formula & symmetry & system & functional & remark & result & experimental value \\
\hline
Mg15HgGe8Si8N32 & P1 & - & r2SCANh & - & V/N 11.1 Å^3/atom & - \\
In$_{2}$Mg$_{2}$Te$_{5}$ & C2 & (40$\bar{3}$) facet & r2SCAN+rVV10 & - & surface formation energy 0.44 J/m2 & - \\
Sr3InP3 & Pnma & - & the study of doping limits (r2SCAN+rVV10, against HSE06's band edges) & - & n-type Fermi-level pinning position below the conduction band edge -0.255 eV; p-type doping limit above the VBM 0.10 eV & - \\
AgCu$_{4}$Zr & F$\bar{4}$3m & (110) facet, slab: large & RPBE & - & Cl adsorption energy (RPBE) -1.87 eV; *OH adsorption energy ΔE from RPBE -1.28 eV; energy of adsorption of Cl minus that of OH using the Hammer–Hansen–Nørskov revised PBE (RPBE) functional -0.592 eV & - \\
S$_{3}$SnSr & Pnma & - & r2SCAN, averaged at 300 K, over all directions & - & mean hole effective mass m$_{h}$* 1.02 m_0 & - \\
CsGaS$_{2}$-mC16 & - & (010) facet & r2SCAN & - & valence band maximum below the vacuum level 4.92 eV & - \\
CuPd$_{5}$Se$_{8}$ & C2/m & slab: large & RPBE & +0.97 eV on another face & *OH adsorption energy ΔE from RPBE 1.18 eV & - \\
N$_{4}$Ta$_{2}$Y & Cmcm & point defect $\mathrm{B_{i}}$ & r2SCAN & - & B–host binding energy for a single guest atom -1.04 eV; partial atomic volume of a single added B atom 5.1 Å^3; change in total magnetic moment of the cell on adding one B atom 0.00 μB & - \\
GaN$_{4}$PZn$_{2}$ & Pmn2$_{1}$ & - & r2SCAN & - & magnetic moment per atom 0.00 Bohr magnetons per atom & - \\
Ba$_{16}$GeO$_{32}$Sn$_{7}$ & C2/m & - & r2SCANh & - & computed SOC-corrected band gap 4.27 eV; density ρ 6.65 g/cm³; energy above the convex hull of competing phases 21 meV atom⁻¹ & - \\
C$_{5}$MoZr$_{4}$ & R$\bar{3}$m & point defect $\mathrm{F_{i}}$ & r2SCAN & with one C atom pushed out of its site & partial atomic volume of a single added F atom 18.6 Å^3 & - \\
Sc2NiIr5B2 & P4/mbm & (210) surface, no spin & r2SCAN & - & surface formation energy 2.52 J/m2 & - \\
Ca$_{2}$Ni$_{3}$Si$_{5}$ & Ibam & - & r2SCAN & - & formation energy -0.60 eV/atom & - \\
CaMg$_{3}$O$_{4}$ & Pm$\bar{3}$m & - & r2SCAN+rVV10 & - & modulus of rigidity 114 GPa; Young's modulus 272 GPa & - \\
Ca2NiGe2 & C2/m & - & r2SCAN+rVV10 & - & formation energy -0.65 eV/atom & - \\
Lu$_{2}$Mn$_{12}$P$_{7}$ & P$\bar{6}$ & - & r2SCAN & - & bulk modulus K 88 GPa & - \\
As$_{2}$CoZr$_{3}$ & Pnma & - & r2SCAN & - & formation energy -0.97 eV/atom & - \\
Al$_{3}$GaO$_{6}$ & R$\bar{3}$ & point defect $\mathrm{Si_{i}}$ & r2SCAN, against HSE06's band edges & - & donor CTL below the CB minimum 1.87 eV; trap depth of the deepest defect level, relative to the nearest band edge 2.05 eV & - \\
hcp Cd & P63/mmc & (10-12) surface & r2SCAN+rVV10 & perhaps lowered by a distortion & surface formation energy 0.74 J/m2 & Cd (phase not stated): mean surface energy = 0.67 J/m² (573 K) \\
CuSbSe & Pmn2$_{1}$ & - & r2SCAN & - & minimum swap energy ΔE$_{swap}$ over pairs of unlike atoms 0.87 eV & - \\
CoPaZr & Fddd & (100) facet, ISPIN = 1 & r2SCAN & - & work function φ 3.63 eV & - \\
LiBiMgO4 & Imma & - & r2SCAN & - & modulus of rigidity 49 GPa; Young's modulus 126 GPa & - \\
M-type GdTaO4 & C2/c & - & HSE06 & - & computed smallest valence-to-conduction band separation at the same k-point 5.90 eV; computed SOC-corrected band gap 5.72 eV & - \\
Na6Pb3P4S16 & R3m & - & r2SCAN & - & density ρ 3.41 g/cm³; energy above the convex hull of competing phases -15 meV atom⁻¹; cohesive energy 3.45 eV/atom & Na6Pb3P4S16 (α, trigonal): density = 3.439 g/cm³ (173 K, calculated from X-ray cell) \\
AgLa & Pnma & - & r2SCAN & - & density ρ 7.15 g/cm³; energy above the convex hull of competing phases -28 meV atom⁻¹; cohesive energy 3.67 eV/atom; DOS at the Fermi level 0.62 per eV per atom & - \\
Nb$_{36}$O$_{96}$PdSr$_{5}$ & Pm & - & HSE06 & - & computed bandgap energy 2.65 eV & - \\
La$_{16}$Pd$_{15}$Sb$_{32}$Sn & I$\bar{4}$2m & - & r2SCAN+rVV10 & - & bulk modulus K 72 GPa & - \\
silver antimony selenide & R$\bar{3}$m & (11$\bar{2}$3) facet & r2SCAN & perhaps lowered by a distortion & surface formation energy 0.29 J/m2 & - \\
MgAg2Cd & Fm-3m & (311) surface & r2SCAN & - & work function φ 3.96 eV & - \\
La3Sn4 & Cmcm & - & r2SCAN & - & modulus of rigidity 33 GPa; Young's modulus 83 GPa & - \\
Mn4NdSi2 & P4_2/mnm, no. 136 & - & r2SCAN & 4f levels left out & computed bandgap energy 0.00 eV & - \\
InKTe$_{2}$ & I4/mcm & - & HSE06 & - & computed smallest valence-to-conduction band separation at the same k-point 2.02 eV; computed SOC-corrected band gap 1.61 eV & - \\